Simulation summary

* InGaZnO4 (P2/m), cobalt on the gallium site, Ga and Zn ordered in rows, charge +1, spin 3/2, about Cs symmetry, nucleus: O with 1 Co at 1.86 Å, 2 Zn at 2.01 Å and 1 Ga at 2.16 Å, 1.86 Å from the atom with the most spin: PBEsol on HSE06 geometries (remark: the ground state is unsure) ¹⁷O isotropic hyperfine coupling constant -13.5 MHz, axial component of the ¹⁷O hyperfine tensor, (A∥ − A_iso)/2 5.40 MHz, N↑ − N↓ in the atom's Voronoi cell 0.188 electrons
* gaseous SbH, name: antimony monohydride: ωB97M-V//ωB97X-D3(BJ) Sb 5p character of the excess-electron orbital in the relaxed anion 99 %, root-mean-square radius of the excess electron's orbital at the optimized anion geometry 2.0 Å
* fluorine-covered MgO(111) starting from 13.1 bridge-bonded F per nm², after 6.6 substitutions per nm² of one O by 2 F, 0.92 nm² supercell: r2SCAN+rVV10 (remark: a rebuilt layer, which a real surface needn't reach) Bader charge averaged over added fluorine atoms that each bind 4 Mg and sit over 0.6 Å below one or more of those -0.93 e, average F-Mg bond length for added F bonded to 4 Mg (at least one of them more than 0.6 Å above the F) 2.088 Å
* a-In–Ga–Zn–O with cation ratio In:Ga:Zn = 2:1:1, O atom (neighbours Ga at 1.83 Å (which has 4 O), Ga at 1.92 Å (4 O), Zn at 2.02 Å (4 O), Zn at 2.03 Å (4 O); 2.63 Å from the defect) at an O vacancy holding two H (charge 0; as two H on metals; the missing O was bonded to 2 Ga and 1 Zn; nearest metals Ga at 1.9 Å, Zn at 1.9 Å, Ga at 2.2 Å, Ga at 2.8 Å and In at 3.6 Å): HSE06 on r2SCAN geometries (remark: such values missed their lab check; a learned potential made the glass; includes a lasting rearrangement of the glass) electric quadrupole coupling constant C_Q of the O-17 nucleus 2.39 MHz, quadrupolar asymmetry parameter η_Q 0.88
* AlH2Cp adsorbed on Al-terminated γ-TiAl(110): rev-vdW-DF2 (remark: a bond is so stretched that an adsorbate may be little more than its pieces; some starts fell apart, so it may be short-lived) ZPE change on adsorption 0.05 eV, net atoms-in-molecules (AIM) charge of the adsorbate -1.33 e, work function shift on adsorption at 1 adsorbate per 1.37 nm² -0.31 eV, maximum harmonic vibrational wavenumber of the adsorbate 3135 cm-1
* a-In–Ga–Zn–O with cation ratio In:Ga:Zn = 1:3:6, O atom (bonded to 1 In and 3 Zn at 1.93 to 2.20 Å), pristine structure from quench run 2: LAK on r2SCAN geometries (remark: such values missed their lab check; a learned potential made the glass) electric quadrupole coupling constant C_Q of the O-17 nucleus -2.14 MHz
* gas-phase reaction CH3CH2OH + Si(O)(OSiH3)3 → CH2CH2OH + Si(OH)(OSiH3)3, second reactant: a molecular model of a non-bridging oxygen, which is an Si-O radical; surface modeled: silica: r2SCAN-D4//ωB97X-D3(BJ) (remark: not checked against measurements) Δ‡H at 298 K (doublet PES, referenced to separated reactants) -44.0 kJ mol⁻¹
* Ge-centred dangling bond with O₂Ge back-bonds near the interface of GeO2 on Ge(001), model #2, 1.1 Å into the amorphous GeO2 from interface 1, total charge 0, reaction: Ge• + H2O → Ge-OH + H: RPBE (remark: one path at one site in one model; the released atom ends up bonded, not free; an end point may not be fully relaxed; more than one step, with one saddle converged; not checked against measurements) transition-state energy relative to the isolated neutral dangling bond and gas-phase H2O 2.23 eV
* process SiHClBrI(g) + e⁻ → SiHBrI(g) + Cl⁺(g) + 2e⁻: r2SCAN-D4//ωB97X-D3(BJ) (remark: not checked against measurements) thermodynamic threshold energy at 0 K 17.44 eV
* acetylacetone (enol) adsorbed on hydroxylated anatase TiO2(001), with 4.7 terminal OH per nm², molecular adsorption, coverage 0.78 nm⁻²: RPBE-D3//r2SCAN+rVV10 (remark: not checked against measurements; the real surface's reconstruction is left out) adsorption energy, negative when adsorption is favourable -0.76 eV
* monoclinic HfO2 (P21/c), molybdenum on the hafnium site, total magnetization (μB): 2 for q = 0, 3 for q = -1: HSE06 offset ΔQ of the potential energy curve minima for charge states 0 and -1 3.05 amu^½ Å, largest atomic displacement between the 0 and -1 charge states 0.30 Å
* pair of neutral Ne and Si atoms in vacuum, lowest state found, referenced to the free atoms: scalar-relativistic ωB97M-V (remark: not checked against measurements) pair interaction energy at an interatomic distance of 0.1 Å 10477.0 eV, pair interaction energy at an interatomic distance of 0.125 Å 7359.8 eV, pair interaction energy at an interatomic distance of 0.15 Å 5443.1 eV, pair interaction energy at an interatomic distance of 0.2 Å 3255.7 eV, pair interaction energy at an interatomic distance of 0.25 Å 2068.1 eV, pair interaction energy at an interatomic distance of 0.3 Å 1368.8 eV
* MgCu4In (F-43m), monocrystalline with (001) top facet, current flow in the plane of that facet and normal to [110], zero surface specularity: r2SCAN + a Boltzmann size-effect model (remark: not checked against measurements; its bulk resistivity comes from a calculation that missed its lab check) ρ(295 K) of a square wire, w = h = 5 nm 22.8 μΩ-cm, ρ(295 K) of a square wire, w = h = 10 nm 16.0 μΩ-cm, ρ(295 K) of a square wire, w = h = 20 nm 12.5 μΩ-cm
* gaseous CH3C(CH3)C(CH3)CH3, 10 Pa in N2 carrier gas at 100 Pa: unimolecular rate theory on ωB97M(2)//PBE0-D3(BJ) (remark: the same calculation in ωB97M-V missed its lab check on main-group rates; faster routes may be missing) log₁₀ of the overall single-step unimolecular decomposition rate (s⁻¹) at 100 °C -25.2, log₁₀ of the overall single-step unimolecular decomposition rate (s⁻¹) at 200 °C -17.1, log₁₀ of the overall single-step unimolecular decomposition rate (s⁻¹) at 300 °C -11.9, log₁₀ of the overall single-step unimolecular decomposition rate (s⁻¹) at 400 °C -8.2, onset temperature of one-step unimolecular decomposition, criterion k_tot = 0.01 s⁻¹ 660 °C
* hydroxylated wurtzite ZnO(0001) surface with 5.6 OH per nm² in bridge sites, surface O atom (bonded to H and 2 Zn; donating an H bond to O; 0.2 Å above the adsorbate-free surface's top heavy atom; one of 2 alike) beside the adsorbed product of the step OH* + MeSO3H → O3SMe* + H2O, surface coverage 0.92 nm⁻²: r2SCAN on r2SCAN+rVV10 geometries (remark: the slab has an unscreened polarization field; the product may have lower forms) O Bader charge (ground state) -1.30 e, Bader charge of O with the core hole (hole charge included) -0.80 e
* the reaction NH3* → NH2* + H* on Mo(110) precovered with 2.9 (CH3)3CN per nm², 1.75 nm² cell: rev-vdW-DF2 N–H distance in the transition state, breaking bond 1.33 Å, magnitude of the imaginary frequency at the transition state in the rigid-slab approximation 1273 cm-1, net Bader charge of the adsorbate at the transition state -0.32 e, ZPE correction to E_a,fwd -0.18 eV